Relaxed structures from a DFT study of interstitial Al in Mg3CdTe4 (P-43m)

They can include metastable forms and reference structures, such as a clean host or a free molecule. Learned potentials proposed many of the starting structures, and made any amorphous part.

A periodic cell (AlCd6Mg18Te24, charge +3), relaxed in r2SCAN+rVV10:
49
Lattice="6.4584 -6.4584 6.4584 6.4584 -6.4584 -6.4584 6.4584 12.9167 0" pbc="T T T"
Te 8.168 -4.766 -4.79
Te 11.233 -1.706 -4.775
Te 11.309 4.807 -4.78
Mg 9.701 -6.638 -3.252
Al 9.698 -3.244 -3.259
Mg 6.267 -3.266 -3.24
Mg 9.691 0.172 -3.24
Mg 12.94 3.202 -3.226
Mg 9.676 6.439 -3.248
Te 11.241 -4.77 -1.724
Te 1.696 -1.696 -1.65
Te 8.146 -1.712 -1.734
Te 4.853 1.591 -1.712
Te 8.136 4.738 -1.662
Te 14.615 -1.622 -1.619
Te 11.327 1.627 -1.625
Te 14.558 4.781 -1.637
Te 11.262 8.024 -1.62
Cd 6.763 6.689 -0.28
Mg 3.254 3.224 -0.186
Mg 16.191 -3.203 0.009
Cd 12.965 -0.006 -0.017
Mg 9.777 3.245 -0.005
Mg 16.097 3.171 -0.003
Cd 12.916 6.397 -0.023
Mg 9.695 9.62 0.004
Mg 9.688 -3.235 0.138
Cd 13.13 -6.7 0.191
Cd 6.314 0.164 0.163
Te 11.211 -8.097 1.6
Te 8.075 -4.871 1.602
Te 14.529 -4.77 1.594
Te 4.864 -1.708 1.594
Te 11.315 -1.615 1.607
Te 8.179 1.619 1.592
Te 14.552 1.602 1.648
Te 11.32 4.809 1.649
Te 8.128 8.067 1.683
Mg 9.644 -6.465 3.209
Mg 6.487 -3.286 3.197
Mg 12.897 -3.202 3.202
Mg 9.755 0.003 3.199
Mg 6.661 3.237 3.221
Mg 12.934 3.201 3.209
Mg 9.75 6.431 3.227
Te 8.101 -1.623 4.727
Te 4.835 -4.786 4.817
Te 11.269 1.64 4.825
Cd 12.697 6.189 6.191

A periodic cell (AlCd6Mg18Te24, charge +1), relaxed in r2SCAN+rVV10:
49
Lattice="6.4584 -6.4584 6.4584 6.4584 -6.4584 -6.4584 6.4584 12.9167 0" pbc="T T T"
Te 8.062 -4.838 -4.848
Te 11.297 -1.594 -4.849
Te 8.074 1.658 -4.798
Te 11.278 4.854 -4.782
Mg 6.404 -3.262 -3.248
Mg 9.712 0.05 -3.25
Mg 12.882 3.23 -3.204
Mg 6.453 3.266 -3.209
Mg 9.683 6.484 -3.196
Mg 9.57 -6.51 -3.125
Mg 12.964 -3.107 -3.126
Te 8.205 -1.75 -1.753
Te 11.259 -11.23 -1.622
Te 4.813 -4.804 -1.589
Te 11.285 -4.826 -1.614
Te 14.581 -1.565 -1.557
Te 4.825 1.631 -1.591
Te 11.266 1.633 -1.598
Te 8.083 4.848 -1.622
Te 14.482 4.796 -1.554
Cd 6.631 -0.17 -0.179
Mg 3.12 3.344 -0.05
Cd 19.314 -0.007 -0.028
Mg 9.676 3.263 -0.007
Cd 6.48 6.52 -0.023
Mg 9.642 9.707 0
Cd 12.902 -6.444 0.063
Mg 9.698 -3.25 0.057
Mg 16.15 -3.203 0.054
Cd 12.902 0.035 0.064
Mg 16.122 3.229 0.052
Cd 12.862 6.463 0.061
Te 4.823 -1.582 1.613
Al 4.894 1.565 1.556
Te 8.04 1.643 1.615
Te 11.26 -8.072 1.66
Te 8.065 -4.811 1.66
Te 11.253 -1.617 1.666
Te 14.534 1.654 1.69
Te 11.232 4.824 1.678
Te 8.076 8.125 1.662
Mg 9.649 -6.455 3.248
Mg 6.433 -3.213 3.233
Mg 9.679 0.04 3.237
Mg 9.677 6.502 3.249
Mg 12.885 3.244 3.255
Te 8.027 -1.56 4.788
Te 11.245 1.662 4.846
Te 14.521 4.841 4.833

A periodic cell (AlCd6Mg18Te24, charge -1), relaxed in r2SCAN+rVV10:
49
Lattice="6.4584 -6.4584 6.4584 6.4584 -6.4584 -6.4584 6.4584 12.9167 0" pbc="T T T"
Te 7.957 -4.931 -4.89
Te 8.042 1.66 -4.791
Te 11.176 4.787 -4.837
Mg 9.707 -6.354 -3.256
Mg 6.347 -3.333 -3.318
Mg 12.656 -3.316 -3.294
Mg 9.756 0.081 -3.312
Mg 9.627 6.472 -3.263
Mg 12.861 3.279 -3.213
Te 8.469 -2.051 -2.082
Te 4.622 1.734 -1.878
Te 8.037 -8.013 -1.656
Te 8.075 4.807 -1.67
Te 14.37 -1.653 -1.643
Te 17.635 1.592 -1.593
Te 11.223 1.699 -1.606
Te 11.17 8.114 -1.634
Te 11.301 -4.93 -1.466
Cd 7.06 -0.369 -0.437
Mg 16.023 -3.224 -0.051
Cd 12.89 0.056 -0.012
Mg 16.057 3.269 -0.034
Cd 6.545 6.51 -0.036
Cd 12.852 6.505 -0.042
Mg 9.602 9.707 0.039
Cd 12.956 -6.561 0.098
Mg 9.726 -3.282 0.08
Mg 3.3 3.1 0.119
Mg 9.661 3.292 0.056
Al 5.552 1.014 1.029
Te 4.843 4.944 1.53
Te 7.949 -4.756 1.604
Te 11.21 -1.525 1.624
Te 14.493 1.681 1.638
Te 11.263 4.916 1.644
Te 11.184 -8.114 1.656
Te 8.048 8.11 1.696
Te 4.671 -1.781 1.8
Te 8.357 1.916 2.008
Mg 9.53 -6.435 3.15
Mg 12.817 -3.169 3.181
Mg 12.817 3.237 3.213
Mg 6.389 -3.242 3.345
Mg 9.578 6.413 3.279
Mg 9.661 -0.032 3.384
Te 14.488 4.796 4.793
Te 8.095 -1.724 4.939
Te 11.287 1.653 4.891
Cd 12.809 6.364 6.415

A periodic cell (AlCd6Mg18Te24, atomic moments summing to 0.5 μB), relaxed in r2SCAN+rVV10:
49
Lattice="6.4584 -6.4584 6.4584 6.4584 -6.4584 -6.4584 6.4584 12.9167 0" pbc="T T T"
Te 7.995 -4.862 -4.84
Te 11.283 -1.545 -4.835
Te 8.06 1.68 -4.783
Te 11.229 4.823 -4.776
Mg 6.375 -3.283 -3.261
Mg 9.724 0.093 -3.251
Mg 9.669 -6.402 -3.201
Mg 12.857 -3.171 -3.174
Mg 12.896 3.273 -3.186
Mg 9.655 6.491 -3.211
Te 8.281 -1.829 -1.843
Te 4.736 1.738 -1.747
Te 8.068 -8.04 -1.604
Te 14.502 -1.589 -1.586
Te 17.689 1.637 -1.576
Te 11.249 1.7 -1.592
Te 8.068 4.866 -1.615
Te 11.225 8.118 -1.597
Te 8.07 11.299 -1.611
Te 11.297 -4.834 -1.534
Cd 6.691 -0.296 -0.269
Cd 6.424 -6.418 0.014
Mg 16.099 -3.198 0.025
Cd 19.295 -0.046 0.009
Cd 12.893 0.075 0.025
Mg 9.683 3.321 0.035
Mg 16.105 3.266 0.023
Cd 6.459 6.522 0.003
Mg 9.616 9.685 0.041
Cd 12.911 -6.464 0.089
Mg 9.719 -3.244 0.084
Mg 3.189 3.25 0.063
Al 5.222 1.273 1.253
Te 11.24 -1.539 1.649
Te 11.23 -8.074 1.677
Te 8.028 -4.775 1.651
Te 4.755 -1.747 1.738
Te 8.169 1.744 1.735
Te 14.524 1.68 1.671
Te 11.275 4.888 1.679
Te 8.048 8.113 1.692
Mg 9.607 -6.427 3.222
Mg 12.886 -3.132 3.212
Mg 6.438 -3.243 3.334
Mg 9.67 0.036 3.315
Mg 12.886 3.265 3.254
Mg 9.648 6.481 3.271
Te 8.066 -1.607 4.881
Te 11.264 1.69 4.866

A periodic cell (AlCd6Mg18Te24, charge +2, atomic moments summing to 0.5 μB), relaxed in r2SCAN+rVV10:
49
Lattice="6.4584 -6.4584 6.4584 6.4584 -6.4584 -6.4584 6.4584 12.9167 0" pbc="T T T"
Te 8.117 -4.833 -4.851
Te 11.3 4.809 -4.81
Al 9.709 -3.247 -3.263
Mg 9.697 -6.61 -3.241
Mg 6.324 -3.261 -3.248
Mg 9.707 0.125 -3.247
Mg 12.933 3.206 -3.248
Mg 9.684 6.436 -3.247
Te 11.3 -4.831 -1.659
Te 8.109 -1.658 -1.668
Te 4.848 1.599 -1.699
Te 8.125 4.766 -1.653
Te 14.602 -1.625 -1.628
Te 11.324 1.627 -1.631
Te 14.552 4.779 -1.636
Te 11.278 8.04 -1.632
Te 8.139 11.234 -1.649
Mg 3.247 3.22 -0.162
Cd 6.609 6.559 -0.142
Mg 16.181 -3.22 -0.003
Cd 12.962 -0.003 -0.014
Mg 9.752 3.238 -0.011
Mg 16.124 3.18 -0.006
Cd 12.917 6.409 -0.021
Mg 9.697 9.636 -0.007
Cd 13.027 -6.584 0.083
Mg 9.701 -3.243 0.113
Cd 6.388 0.08 0.08
Te 11.241 -8.1 1.603
Te 8.084 -4.867 1.61
Te 14.545 -4.796 1.605
Te 4.853 -1.688 1.606
Te 11.32 -1.625 1.615
Te 8.159 1.616 1.597
Te 14.559 1.612 1.642
Te 4.842 4.805 1.611
Te 11.313 4.807 1.64
Te 8.121 8.073 1.653
Mg 9.662 -6.478 3.211
Mg 6.479 -3.274 3.202
Mg 12.92 -3.217 3.209
Mg 9.738 -0.004 3.205
Mg 6.625 3.227 3.217
Mg 12.931 3.205 3.219
Mg 9.734 6.443 3.216
Te 8.1 -1.631 4.748
Te 4.837 -4.805 4.811
Te 11.274 1.631 4.818
Cd 12.82 6.316 6.313

A periodic cell (AlCd6Mg18Te24, charge -3), relaxed in r2SCAN+rVV10 with forces of up to 0.11 eV/Å left:
49
Lattice="6.4584 -6.4584 6.4584 6.4584 -6.4584 -6.4584 6.4584 12.9167 0" pbc="T T T"
Te 7.883 -4.916 -4.841
Te 11.165 4.756 -4.827
Te 11.131 -1.357 -4.67
Mg 9.873 -6.175 -3.375
Mg 12.541 -3.327 -3.293
Mg 9.613 6.478 -3.25
Mg 6.371 -3.284 -3.218
Mg 12.996 3.339 -3.231
Mg 6.645 3.047 -3.09
Mg 9.405 0.329 -2.95
Te 4.323 1.954 -2.116
Te 8.165 -7.934 -1.715
Te 8.165 -1.902 -1.728
Te 14.399 -1.624 -1.728
Te 17.659 1.55 -1.657
Te 11.43 1.754 -1.635
Te 8.03 4.956 -1.582
Te 11.181 8.077 -1.625
Te 11.189 -4.804 -1.363
Cd 7.15 0.805 -1.115
Mg 9.14 2.688 -0.319
Mg 16.063 -3.206 -0.189
Cd 12.921 -6.559 -0.051
Mg 16.089 3.258 -0.094
Mg 3.288 -3.133 0.037
Cd 19.254 -0.103 -0.028
Cd 12.877 -0.016 -0.001
Cd 12.737 6.283 -0.046
Mg 9.589 -3.204 0.236
Cd 6.444 6.518 0.158
Mg 3.645 2.836 0.463
Al 5.726 0.87 1.017
Te 14.539 -4.791 1.437
Te 11.073 4.635 1.493
Te 11.216 -8.142 1.628
Te 7.837 -4.926 1.577
Te 14.538 1.674 1.587
Te 11.358 -1.627 1.714
Te 8.166 8.183 1.663
Te 4.895 -1.696 1.791
Te 8.223 1.662 2.188
Mg 9.522 -6.511 3.108
Mg 12.819 3.235 3.131
Mg 9.656 6.348 3.156
Mg 6.526 -3.274 3.389
Mg 9.739 -0.209 3.486
Te 14.487 4.766 4.804
Te 11.357 1.636 4.86
Te 8.164 -1.838 5.094

A periodic cell (AlCd6Mg18Te24, charge -2, atomic moments summing to 0.3 μB), relaxed in r2SCAN+rVV10:
49
Lattice="6.4584 -6.4584 6.4584 6.4584 -6.4584 -6.4584 6.4584 12.9167 0" pbc="T T T"
Te 7.978 -4.951 -4.828
Te 11.182 4.794 -4.826
Te 11.239 -1.43 -4.733
Mg 9.752 -6.401 -3.271
Mg 6.406 -3.306 -3.265
Mg 6.47 3.197 -3.22
Mg 12.916 3.288 -3.228
Mg 9.598 6.471 -3.24
Mg 12.69 -3.196 -3.148
Mg 9.534 0.107 -3.071
Te 4.395 1.782 -2.121
Te 8.079 -8.031 -1.652
Te 8.081 -1.845 -1.699
Te 11.168 8.102 -1.653
Te 14.459 -1.574 -1.614
Te 11.307 1.713 -1.634
Te 8.01 4.907 -1.615
Te 11.203 -4.851 -1.471
Cd 7.23 0.949 -1.161
Cd 12.944 -6.547 -0.051
Mg 16.064 -3.24 -0.077
Mg 9.195 2.806 -0.133
Mg 16.092 3.208 -0.069
Mg 3.291 -3.102 0.023
Cd 19.28 -0.066 -0.032
Cd 12.854 0.06 0.012
Cd 12.68 6.327 -0.048
Mg 9.584 -3.261 0.126
Cd 6.52 6.553 0.119
Mg 3.61 2.87 0.338
Al 5.748 1.03 1.066
Te 7.841 -4.921 1.544
Te 11.043 4.64 1.501
Te 11.24 -8.167 1.586
Te 14.511 -4.828 1.555
Te 11.262 -1.599 1.634
Te 14.506 1.681 1.628
Te 4.966 -1.606 1.695
Te 8.18 8.205 1.68
Te 8.211 1.638 2.274
Mg 9.487 -6.574 3.031
Mg 12.785 3.24 3.162
Mg 9.661 6.374 3.179
Mg 6.523 -3.245 3.336
Mg 9.757 -0.229 3.538
Te 14.469 4.771 4.795
Te 11.226 8.037 4.784
Te 11.337 1.635 4.9
Te 8.181 -1.878 5.097

A periodic cell (AlCd6Mg18Te24, charge +1), relaxed in r2SCAN+rVV10 with forces of up to 0.12 eV/Å left:
49
Lattice="6.4584 -6.4584 6.4584 6.4584 -6.4584 -6.4584 6.4584 12.9167 0" pbc="T T T"
Cd 6.513 -6.497 -6.346
Te 8.122 -4.811 -4.768
Te 11.324 -1.62 -4.775
Te 8.131 1.632 -4.791
Te 11.338 4.789 -4.75
Mg 9.742 -6.427 -3.193
Mg 6.507 -3.176 -3.226
Mg 9.714 -0.001 -3.198
Mg 6.495 3.235 -3.219
Mg 12.971 3.182 -3.172
Mg 9.68 6.413 -3.24
Te 4.732 -4.712 -1.738
Te 11.333 -4.801 -1.62
Te 14.629 -1.674 -1.598
Te 1.676 -1.636 -1.567
Te 8.111 -1.622 -1.599
Te 11.321 1.613 -1.608
Te 4.892 1.681 -1.556
Te 8.116 4.82 -1.609
Te 8.146 -8.084 -1.547
Mg 9.905 -9.858 -0.094
Cd 12.732 6.613 -0.119
Cd 13 -6.414 -0.031
Mg 16.212 -3.259 0.049
Mg 9.743 -3.211 -0.005
Cd 12.936 -0.065 -0.025
Mg 9.696 3.192 -0.013
Cd 6.501 6.447 0.041
Mg 3.249 -3.217 0.086
Cd 6.506 0.008 0.059
Mg 3.268 3.257 0.067
Al 8.165 -8.034 1.486
Te 11.319 -8.059 1.601
Te 8.119 -4.848 1.594
Te 14.607 1.605 1.58
Te 11.319 4.804 1.599
Te 4.859 -1.63 1.685
Te 11.314 -1.642 1.655
Te 8.143 1.637 1.673
Te 8.148 8.068 1.686
Mg 6.528 -3.214 3.227
Mg 6.514 3.24 3.246
Mg 9.723 6.403 3.24
Mg 9.737 -0.004 3.256
Mg 12.951 3.191 3.271
Mg 9.769 -6.389 3.352
Te 4.98 -4.942 4.757
Te 8.147 -1.649 4.841
Te 11.334 1.614 4.859

A periodic cell (AlCd6Mg18Te24, atomic moments summing to 0.5 μB), relaxed in r2SCAN+rVV10 with forces of up to 0.11 eV/Å left:
49
Lattice="6.4584 -6.4584 6.4584 6.4584 -6.4584 -6.4584 6.4584 12.9167 0" pbc="T T T"
Cd 6.584 -6.227 -6.09
Te 8.267 -4.644 -4.657
Te 11.198 4.718 -4.669
Mg 9.675 -0.002 -3.287
Mg 9.747 -6.503 -3.207
Mg 6.428 -3.155 -3.197
Mg 12.921 3.14 -3.209
Mg 9.627 6.446 -3.206
Te 14.463 -1.639 -1.703
Te 4.813 1.617 -1.72
Te 8.054 4.785 -1.653
Te 14.534 4.812 -1.686
Te 11.257 8.105 -1.682
Te 11.31 -4.85 -1.636
Te 8.095 -1.592 -1.641
Te 11.268 1.572 -1.644
Mg 9.686 -3.239 -0.06
Mg 16.185 -3.196 -0.123
Mg 3.258 3.244 -0.098
Mg 9.683 3.202 -0.061
Mg 16.11 3.216 -0.055
Cd 6.405 6.412 -0.062
Cd 12.896 6.46 -0.095
Mg 9.661 9.691 -0.057
Cd 12.966 -6.478 -0.031
Cd 12.874 -0.051 -0.009
Cd 6.453 0.051 -0.044
Te 11.296 -8.124 1.547
Te 8.083 -4.841 1.545
Te 14.594 -4.815 1.547
Te 4.806 -1.606 1.537
Te 11.288 4.814 1.532
Te 8.03 8.091 1.521
Te 11.265 -1.687 1.612
Te 8.089 1.641 1.605
Te 14.554 1.59 1.572
Te 4.8 4.81 1.593
Mg 9.707 -6.464 3.107
Mg 6.459 -3.207 3.086
Mg 9.59 6.423 3.088
Mg 12.94 -3.268 3.163
Mg 9.663 -0.038 3.165
Mg 6.413 3.2 3.177
Mg 12.924 3.188 3.156
Te 11.163 8.206 4.601
Te 8.146 -8.094 4.707
Te 11.276 1.569 4.738
Te 8.07 -1.671 4.751
Al 11.639 5.307 5.069

A periodic cell (AlCd6Mg18Te24, charge -1), relaxed in r2SCAN+rVV10:
49
Lattice="6.4584 -6.4584 6.4584 6.4584 -6.4584 -6.4584 6.4584 12.9167 0" pbc="T T T"
Cd 12.868 6.32 -6.43
Te 8.031 -4.898 -4.908
Te 11.138 -1.61 -4.823
Te 11.236 4.747 -4.772
Te 8.053 1.689 -4.747
Mg 10.002 -6.282 -3.479
Mg 6.4 -3.364 -3.291
Mg 9.667 6.488 -3.287
Mg 9.653 0.07 -3.176
Mg 12.972 3.283 -3.152
Mg 12.745 -3.016 -3.025
Te 8.262 -1.934 -1.86
Te 8.207 -7.934 -1.723
Te 7.999 4.927 -1.713
Te 11.25 1.715 -1.576
Te 11.282 8.004 -1.621
Te 11.397 -4.891 -1.459
Te 14.477 -1.483 -1.467
Te 4.998 1.54 -1.509
Te 17.689 1.541 -1.523
Mg 9.651 -9.614 -0.051
Mg 9.74 3.512 -0.094
Mg 9.496 9.448 -0.055
Cd 6.618 -6.427 0.009
Mg 9.756 -3.292 0.046
Mg 16.076 -3.227 0.002
Mg 3.233 3.13 -0.033
Cd 6.276 6.424 -0.033
Cd 13.005 -6.563 0.143
Cd 12.855 0.133 0.148
Cd 7.155 -1.019 0.583
Al 5.798 1.077 1.287
Te 11.348 4.975 1.638
Te 11.243 -8.122 1.691
Te 8.149 -4.792 1.748
Te 11.155 -1.527 1.684
Te 14.542 1.763 1.681
Te 7.892 7.964 1.655
Te 4.471 -2.155 1.791
Te 8.248 2.345 1.862
Mg 9.389 0.133 3.096
Mg 12.793 -3.187 3.249
Mg 9.621 6.473 3.248
Mg 6.38 -3.313 3.33
Mg 12.806 3.255 3.256
Mg 9.748 -6.452 3.355
Te 8.076 -1.654 4.815
Te 11.145 1.621 4.785
Te 14.526 4.77 4.818

A periodic cell (AlCd6Mg18Te24, charge -1), relaxed in r2SCAN+rVV10:
49
Lattice="6.4584 -6.4584 6.4584 6.4584 -6.4584 -6.4584 6.4584 12.9167 0" pbc="T T T"
Al 5.628 -5.277 -5.467
Te 11.274 -1.508 -4.835
Te 8.101 1.715 -4.753
Te 11.284 4.828 -4.798
Te 8.406 -4.459 -4.322
Mg 6.2 -3.229 -3.265
Mg 9.734 6.539 -3.279
Mg 12.813 -3.181 -3.238
Mg 9.602 -0.015 -3.18
Mg 12.862 3.283 -3.155
Mg 9.678 -6.481 -3.033
Te 14.495 -1.635 -1.654
Te 8.057 4.906 -1.675
Te 7.914 -1.574 -1.615
Te 4.742 1.738 -1.606
Te 11.199 1.651 -1.622
Te 11.312 -4.778 -1.546
Te 14.555 4.754 -1.498
Te 11.284 8.027 -1.496
Mg 9.572 -3.181 -0.059
Cd 12.828 -0.03 -0.052
Cd 6.41 6.53 -0.074
Cd 13.045 -6.348 -0.015
Mg 16.116 -3.149 0.039
Cd 6.409 0.115 0.006
Mg 9.605 3.281 -0.029
Mg 3.249 -3.25 0.065
Mg 3.178 3.303 0.084
Cd 12.947 6.408 0.074
Mg 9.787 -9.777 0.151
Te 11.317 -7.894 1.543
Te 11.187 -1.625 1.612
Te 4.734 -1.493 1.617
Te 14.443 1.559 1.59
Te 11.191 4.836 1.64
Te 7.947 8.177 1.59
Te 8.029 -4.748 1.655
Te 8.035 1.715 1.653
Mg 9.733 -6.335 3.142
Mg 12.8 3.158 3.137
Mg 9.516 6.489 3.135
Mg 12.852 -3.157 3.234
Mg 6.339 -3.137 3.179
Mg 9.613 0.022 3.201
Te 14.897 4.459 4.386
Te 11.025 8.232 4.551
Te 8.06 -1.636 4.806
Te 11.166 1.674 4.809
Cd 7.192 -6.555 5.934

A periodic cell (AlCd6Mg18Te24, charge -2, atomic moments summing to 0.3 μB), relaxed in r2SCAN+rVV10:
49
Lattice="6.4584 -6.4584 6.4584 6.4584 -6.4584 -6.4584 6.4584 12.9167 0" pbc="T T T"
Te 8.243 -4.776 -4.818
Te 11.308 4.338 -4.584
Mg 9.989 6.639 -3.581
Mg 6.374 -3.316 -3.339
Mg 12.836 -3.248 -3.265
Mg 9.662 0.001 -3.298
Mg 9.642 -6.529 -3.225
Mg 13.104 2.965 -3.071
Te 8.22 4.936 -1.817
Te 11.239 -4.856 -1.661
Te 8.043 -1.64 -1.725
Te 4.824 1.752 -1.702
Te 4.803 -4.786 -1.557
Te 14.383 -1.676 -1.593
Te 11.235 1.521 -1.586
Te 14.583 4.769 -1.538
Te 8.053 11.304 -1.494
Mg 9.618 -3.248 -0.081
Mg 16.22 -3.192 -0.138
Cd 6.477 0.099 -0.137
Mg 9.659 3.281 -0.119
Cd 6.597 6.423 -0.057
Cd 12.849 -6.429 0.046
Mg 3.234 3.294 -0.018
Cd 12.884 6.43 -0.039
Cd 12.8 -0.058 0.109
Mg 9.64 9.648 0.115
Mg 16.21 3.098 0.169
Cd 11.894 -11.747 0.89
Te 4.837 -1.486 1.494
Te 8.072 -4.833 1.598
Te 14.558 -4.803 1.559
Te 8.086 1.693 1.582
Te 11.278 4.763 1.566
Te 4.856 4.871 1.577
Te 11.202 -7.971 1.717
Te 11.161 -1.723 1.661
Te 14.362 1.648 1.693
Te 8.215 7.872 1.717
Mg 6.511 -3.055 3.036
Mg 12.994 -3.175 3.184
Mg 9.632 0.012 3.198
Mg 9.587 -6.405 3.332
Mg 12.822 3.309 3.357
Mg 9.911 6.224 3.496
Te 4.644 -4.382 4.414
Te 8.043 -1.579 4.828
Te 11.285 1.507 4.812
Al 11.85 5.484 5.718

A periodic cell (AlCd6Mg18Te24, charge -2, atomic moments summing to 0.3 μB), relaxed in r2SCAN+rVV10:
49
Lattice="6.4584 -6.4584 6.4584 6.4584 -6.4584 -6.4584 6.4584 12.9167 0" pbc="T T T"
Cd 12.863 6.393 -6.304
Te 11.365 -1.651 -4.782
Te 8.054 1.774 -4.764
Te 11.173 4.773 -4.775
Te 8.139 -4.998 -4.729
Mg 6.572 -3.1 -3.392
Mg 9.543 -0.105 -3.325
Mg 9.645 6.549 -3.268
Mg 12.895 -3.322 -3.186
Mg 6.388 3.241 -3.158
Mg 12.82 3.152 -3.243
Mg 9.753 -6.602 -3.072
Te 4.873 -4.801 -1.704
Te 14.572 -1.695 -1.688
Te 11.216 1.517 -1.684
Te 14.376 4.783 -1.66
Te 8.082 4.884 -1.657
Te 11.29 -4.859 -1.532
Te 8.076 -1.655 -1.507
Te 4.698 1.768 -1.499
Al 11.985 -7.535 -0.799
Mg 9.826 -9.529 -0.212
Cd 12.974 -0.016 -0.069
Mg 9.67 3.209 -0.105
Mg 9.683 9.679 -0.111
Mg 16.121 -3.28 -0.015
Cd 6.378 0.038 -0.032
Cd 6.473 6.462 0.031
Cd 12.842 6.47 0.002
Mg 9.635 -3.299 0.089
Mg 2.963 3.422 0.179
Cd 13.896 -7.501 1.101
Te 11.366 -1.661 1.539
Te 14.577 1.672 1.481
Te 4.75 -1.638 1.552
Te 8.076 1.668 1.571
Te 11.249 4.749 1.589
Te 8.118 8.119 1.628
Te 7.929 -4.808 1.684
Te 10.789 -8.242 2.043
Mg 9.81 0.06 3.024
Mg 12.958 3.197 3.16
Mg 9.674 6.39 3.174
Mg 6.266 -3.144 3.317
Mg 9.497 -6.305 3.411
Te 8.304 -1.681 4.426
Te 11.312 1.621 4.798
Te 11.274 7.921 4.827
Te 14.404 4.816 4.894

A periodic cell (AlCd6Mg18Te24, charge +1), relaxed in r2SCAN+rVV10 with forces of up to 0.16 eV/Å left:
49
Lattice="6.4584 -6.4584 6.4584 6.4584 -6.4584 -6.4584 6.4584 12.9167 0" pbc="T T T"
Cd 6.481 -6.442 -6.418
Te 8.126 -4.818 -4.826
Te 8.125 1.64 -4.835
Te 11.305 4.828 -4.833
Mg 9.763 -6.446 -3.299
Mg 9.733 0.017 -3.26
Mg 12.92 3.178 -3.305
Mg 6.495 -3.213 -3.239
Mg 9.693 6.437 -3.235
Te 8.265 -8.244 -1.792
Te 11.33 -4.861 -1.661
Te 8.137 -1.621 -1.684
Te 11.334 1.626 -1.651
Te 4.828 1.659 -1.658
Te 8.096 4.804 -1.679
Te 4.893 -4.871 -1.603
Te 14.564 -1.646 -1.648
Mg 3.102 -3.093 -0.211
Cd 6.742 -6.742 -0.103
Mg 9.737 -3.217 -0.086
Cd 6.523 0.04 -0.088
Mg 9.681 3.201 -0.071
Cd 6.437 6.42 -0.079
Mg 9.752 -9.736 0.04
Cd 12.958 -6.461 0.013
Mg 16.163 -3.223 -0.011
Cd 12.942 -0.018 -0.002
Mg 3.259 3.243 0.001
Al 4.888 -4.827 1.388
Te 8.104 -4.812 1.548
Te 4.854 -1.642 1.511
Te 8.118 8.085 1.515
Te 11.301 -8.088 1.639
Te 11.287 -1.647 1.6
Te 8.115 1.633 1.606
Te 14.568 1.627 1.639
Te 4.858 4.828 1.625
Te 11.296 4.821 1.554
Mg 9.728 -6.405 3.181
Mg 12.923 -3.234 3.183
Mg 9.713 0.002 3.186
Mg 6.483 3.218 3.204
Mg 12.89 3.202 3.182
Mg 9.676 6.445 3.248
Mg 6.512 -3.169 3.266
Te 8.01 -7.989 4.682
Te 4.868 -4.831 4.834
Te 8.141 -1.609 4.823
Te 11.278 1.643 4.795

A periodic cell (AlCd6Mg18Te24, atomic moments summing to 0.5 μB), relaxed in r2SCAN+rVV10:
49
Lattice="6.4584 -6.4584 6.4584 6.4584 -6.4584 -6.4584 6.4584 12.9167 0" pbc="T T T"
Te 7.979 -4.915 -4.806
Te 11.294 -1.552 -4.808
Te 8.06 1.645 -4.785
Te 11.214 4.801 -4.762
Mg 6.351 -3.331 -3.257
Mg 9.655 -6.438 -3.17
Mg 9.709 0.061 -3.247
Mg 12.859 3.241 -3.161
Mg 9.621 6.448 -3.194
Mg 12.837 -3.169 -3.118
Te 8.272 -1.881 -1.851
Te 4.72 1.677 -1.809
Te 17.673 1.617 -1.58
Te 11.204 1.676 -1.564
Te 8.038 4.812 -1.6
Te 14.505 4.836 -1.583
Te 11.189 8.086 -1.585
Te 8.054 11.277 -1.598
Te 11.303 -4.877 -1.493
Te 14.491 -1.591 -1.544
Cd 6.649 -0.261 -0.399
Mg 16.095 -3.225 0.036
Cd 19.271 -0.061 0.012
Mg 16.079 3.216 0.036
Cd 6.475 6.511 0.022
Cd 12.846 6.46 0.016
Cd 12.932 -6.539 0.097
Mg 9.693 -3.294 0.098
Cd 12.856 0.06 0.054
Mg 3.275 3.122 0.147
Mg 9.629 3.273 0.079
Mg 9.625 9.694 0.06
Al 5.305 1.2 1.32
Te 11.217 -8.128 1.673
Te 7.993 -4.82 1.655
Te 11.206 -1.575 1.656
Te 14.494 1.654 1.699
Te 11.236 4.858 1.694
Te 8.046 8.118 1.707
Te 4.785 -1.738 1.757
Te 8.154 1.708 1.838
Mg 9.58 -6.482 3.196
Mg 12.87 -3.173 3.192
Mg 12.857 3.248 3.275
Mg 9.622 6.462 3.282
Mg 6.453 -3.261 3.356
Mg 9.663 -0.039 3.375
Te 11.26 1.656 4.887
Te 8.115 -1.715 4.952

A periodic cell (AlCd6Mg18Te24, charge -1), relaxed in r2SCAN+rVV10:
49
Lattice="6.4584 -6.4584 6.4584 6.4584 -6.4584 -6.4584 6.4584 12.9167 0" pbc="T T T"
Te 11.258 -1.561 -4.867
Te 8.2 -4.86 -4.793
Te 11.461 4.938 -4.815
Te 8.344 2.179 -4.735
Mg 9.327 -0.089 -3.472
Mg 12.881 -3.144 -3.268
Mg 9.72 6.424 -3.222
Mg 9.697 -6.535 -3.15
Mg 12.821 3.167 -3.149
Mg 6.498 3.319 -3.07
Mg 6.552 -3.508 -3
Te 11.173 -4.664 -1.747
Te 11.123 1.472 -1.714
Te 14.496 -1.561 -1.648
Te 4.821 1.655 -1.567
Te 14.535 4.725 -1.569
Te 7.946 -1.593 -1.515
Te 8.13 4.905 -1.494
Te 11.293 7.902 -1.434
Mg 16.308 -2.972 -0.081
Cd 0.199 -0.002 -0.057
Mg 16.012 2.881 -0.109
Mg 3.239 -3.223 -0.011
Mg 9.565 -3.22 -0.002
Cd 12.693 -0.099 0.016
Mg 9.684 3.126 -0.014
Mg 3.175 3.316 -0.013
Cd 6.462 6.562 0.059
Cd 6.357 0.044 0.161
Cd 12.942 6.298 0.177
Cd 12.03 -5.3 0.957
Al 13.466 -7.542 1.306
Te 14.409 1.437 1.643
Te 8.149 -4.924 1.693
Te 4.812 -1.715 1.719
Te 8.084 1.637 1.716
Te 11.259 4.662 1.706
Te 8.096 8.167 1.685
Te 11.089 -8.887 1.822
Te 11.149 -1.716 1.761
Mg 10.107 -6.523 2.969
Mg 9.667 6.414 3.159
Mg 6.519 -3.286 3.276
Mg 13.012 3.196 3.288
Mg 9.571 -0.03 3.385
Te 8.266 -8.046 4.719
Te 11.28 1.662 4.835
Te 11.333 7.942 4.759
Te 7.851 -1.55 4.986
